monoclinic HfVO4 (P2/c); r2SCAN meta-GGA (remark: the magnetic order is undecided); largest atomic moment: 0.76 μB; magnetisation: 0.00 T; lead of parallel spins over the best other order: -1 meV per magnetic atom
monoclinic Gd3ScTa12O36 (Cm); r2SCAN meta-GGA (remark: the magnetic order is undecided); largest atomic moment: 6.88 μB; magnetisation: 0.13 T; lead of parallel spins over the best other order: 0.0 meV per magnetic atom
Sc4CoAs (P4/nbm); r2SCAN meta-GGA; largest atomic moment: 1.42 μB; magnetisation: 0.00 T; size of the spin polarisation at Fermi level: 0.00 %; lead of parallel spins over the best other order: -11.9 meV per magnetic atom
tetragonal LaScSi (I4/mmm); r2SCAN meta-GGA; largest atomic moment: 0.25 μB; magnetisation: 0.15 T; size of the spin polarisation at Fermi level: 60 %; lead of parallel spins over the best other order: 6 meV per magnetic atom